[DFT (r2SCAN)] Ba4Y2Fe2O11 (space group Pmc21): shear modulus G = 54 GPa, modulus of elasticity = 139 GPa
[diffusion Monte Carlo on cohesion (with LDA's fixed nodes, against r²SCAN+rVV10)] Cs₂Ba₂O₃ (space group #166): diffusion Monte Carlo correction to the cohesive energy = -0.24 eV atom⁻¹
[DFT (r2SCAN)] Sr₃CdS₄ (space group #47), (101) face: E_surf = 0.57 J m⁻²
[DFT (r2SCAN)] δ′-dititanium nitride (space group #141), (001) face: WF = 3.59 eV